a-InGaZnO4 model prepared by cooling at 3 K/ps, O atom (bonded to 2 In and 1 Zn at 1.86 to 2.10 Å), melt-quench model no. 8, without defects / r2SCAN meta-GGA (remark: such values missed their lab check; a learned potential made the glass) / quadrupole coupling C_Q of ¹⁷O 4.24 MHz / field-gradient asymmetry η 0.74